DFT results

AgGdOSe [P4/nmm] by DSH → largest spin moment on one atom 6.933 μB
I₃Mn [P6₃/mcm], moments alternating up-down-up-down by HSE → largest spin moment on one atom 4.218 μB
WCoPt2 [I4/mmm], spins alternating (101) planes by SOGGA11 → largest spin moment on one atom 0.460 μB
Ni₃Pb [Pm3̄m], lattice parameters set to Pd₃Pb values by r²SCAN → largest spin moment on one atom 0.613 μB
CoIn₂Sc₃ [P4/mmm], external pressure of 10 GPa by PBEsol+SOC (remark: doubtful) → largest spin moment on one atom 0.505 μB
IrNb₂O₈Ru [Imm2], biaxially strained by +0.5% in the (001) plane by r2SCAN+SOC → largest spin moment on one atom 0.714 μB, largest orbital moment on one atom, in size 0.045 μB
BiO₆ScTi₂ [I4mm] by HSE → largest spin moment on one atom 0.849 μB
F₄MnZn [P1̄] by r2SCANh (remark: not the ground state) → largest spin moment on one atom 4.450 μB